Computed values

When CrFe4Co10Ge5 in R-3m, rhombohedral is calculated with DFT-r2SCAN, the plasma frequency is 4.26 eV, the rms Fermi velocity is 6.26 ×10⁵ m/s, the resistivity times mean free path is 18.9 ×10⁻¹⁶ Ω m², the lowest plasma frequency is 3.07 eV, the highest plasma frequency is 4.75 eV and the resistivity times mean free path along best axis is 15.8 ×10⁻¹⁶ Ω m².

When K3Sr2TcO6 in C2/m, monoclinic is calculated with DFT-r2SCAN, the nearest neighbours (Tc–O) is 1.98 Å, the nearest neighbours (Sr–O) is 2.46 Å and the nearest neighbours (K–O) is 2.62 Å.

When LiTb2FeO6 in R-3, rhombohedral is calculated with r²SCAN+U, the mean Bader charge (Li) is 0.89 e, the mean Bader charge (Tb) is 2.21 e, the mean Bader charge (Fe) is 1.99 e and the mean Bader charge (O) is -1.22 e.

When WP4O12 in C2/m, monoclinic is calculated with r²SCAN+U, the gap slope with pressure is 38.0 meV/GPa, the calculated gap slope with log volume is -0.65 eV, the calculated least direct gap slope with log volume is -0.63 eV, the log moment slope with log volume is -0.02 and the hydrostatic bulk modulus is 17.1 GPa.

When Mg8RhIn5 in I-4, tetragonal is calculated with DFT-r2SCAN, the plasma frequency is 3.96 eV, the rms Fermi velocity is 6.04 ×10⁵ m/s, the resistivity times mean free path is 20.9 ×10⁻¹⁶ Ω m², the lowest plasma frequency is 3.92 eV, the highest plasma frequency is 3.98 eV and the resistivity times mean free path along best axis is 20.4 ×10⁻¹⁶ Ω m².

When Nb2VPt in P4_2/mmc, tetragonal is calculated with DFT-r2SCAN, the largest spin moment within a sphere is 1.55 μB.

When Sr2Ge2Se5 in P2_1/c, monoclinic is calculated with r²SCAN+rVV10, the electron mass (at 18° from the normal to the ab plane) is 0.27 m_e, the electron mass (along b) is 0.64 m_e and the electron mass (at 18° from a) is 1.4 m_e.

When iron disilicide in C2/m, monoclinic is calculated with DFT-r2SCAN, the elastic constant (C46) is 13.7 GPa.